Simulation summary

r2SCAN meta-GGA predicts that WCo₅ (space group #189) (on the lattice of CuCo5) has a ⟨dNN⟩ of 2.441 Å and a ⟨dNN⟩ (W site, 12-fold coordination) of 2.502 Å.
r2SCAN+rVV10 gives NbReMo2Se8 (space group Pmm2) (+3% biaxial strain in the (010) plane, other dimensions held) a ⟨dNN⟩ of 2.548 Å, a shortest Nb–neighbor distance in the first coordination shell of 2.590 Å and a largest Nb–ligand distance in the first coordination shell of 2.597 Å.
r2SCAN+D3(BJ) predicts that GeBiSe3 (space group R-3) (on the lattice of SiBiSe3) has a ⟨dNN⟩ of 2.483 Å and a ⟨dNN⟩ (Ge site, 4-fold coordination) of 2.369 Å.
r2SCAN meta-GGA predicts that CaCu (space group Cmcm) (on the lattice of CaAu) has a ⟨dNN⟩ of 2.762 Å and a ⟨dNN⟩ (Cu site, 9-fold coordination) of 3.013 Å.
r2SCAN meta-GGA gives Ga₄PAs₃ (space group #115) (on the lattice of In4PAs3) a ⟨dNN⟩ of 2.616 Å and a ⟨dNN⟩ (Ga site, 4-fold coordination) of 2.623 Å.
r2SCAN meta-GGA gives MgZnI₂ (space group #194) (on the lattice of MgHgI2) a ⟨dNN⟩ of 3.213 Å and a ⟨dNN⟩ (Zn site, 8-fold coordination) of 4.130 Å.
r2SCAN meta-GGA predicts that Hf₂TaCN₂ (space group #107) (on the lattice of Hf2ZrCN2) has a ⟨dNN⟩ of 2.249 Å and a ⟨dNN⟩ (Ta site, 6-fold coordination) of 2.285 Å.
HSE06+D3 gives Al₂S₂ClBr (space group #8) (+2.4% biaxial strain in the (010) plane, other dimensions held) a ⟨dNN⟩ of 2.207 Å, a shortest Br–neighbor distance in the first coordination shell of 2.241 Å and a largest Br–ligand distance in the first coordination shell of 2.241 Å.